r2SCAN+rVV10 predicts that trigonal SnErTlCl₆ in P312 has an electron effective mass mn* (density of states) of 2.9 mₑ, an effective conduction band density of states (300 K) of 1.2e+20 per cm³, an energy distance from the lowest conduction band to the next of 0.11 eV, a hole effective mass of 4.1 mₑ, an effective hole mass for density of states calculations of 3.7 mₑ and a 300 K effective density of valence-band states NV of 1.8e+20 per cm³. DFT-r2SCAN gives Cr2RhC in R3m a DOS(EF) of 0.82 per eV per atom. DFT-r2SCAN gives MnV4S8 in P63/mmc a Vzz(Mn) of -2.31 ×10²¹ V/m², a manganese electric field gradient (EFG) asymmetry parameter of 0.17, a magnitude of CQ(Mn) of 18.4 MHz and a maximum manganese nuclear quadrupole resonance (NQR) frequency of 5.50 MHz. DFT-r2SCAN predicts that Ca12Ag6Ga in Im-3 has a mean atomic volume of 30.2 Å3/atom.